| Crystal | System | Theory | Remark | Energy change on moving the solute from a substitutional site in bulk Mo to its most stable site on either fracture surface [eV] |
|---|---|---|---|---|
| Cr at a Σ = 19 (116)[1-10] symmetric tilt GB in body-centred cubic Mo | solute coverage of one atom per 0.61 nm² | r²SCAN | not checked against measurements | -1.04 |